Calculations on the gas-phase reaction Si(SiMe3)(NMe2)3 → Si(NMe2)3 + SiMe3 with PBE0-D3(BJ) yield a Si-Si distance to the leaving ligand in the reactant of 2.360 Å, a total WMBO to the leaving ligand of 0.85, a compliance-based force constant of the bond that breaks of 162 N/m and a vertical bond dissociation energy, electronic energy only of 327 kJ/mol.